[harmonic transition-state theory on RPBE//rev-vdW-DF2] reaction ScCp2Cl* → Sc(cyclo[CCHCHCHCH])CpCl* + H* on Al/Sc-terminated Al3Sc(111) precovered with 10.3 H per nm², surface cell area 2.03 nm² (remark: any barrier to entering the layer is left out; may be too fast, as any rise to the separated fragments isn't counted): log10 of the reaction probability per collision from the gas (300 °C, if the layer doesn't block it) = -19.9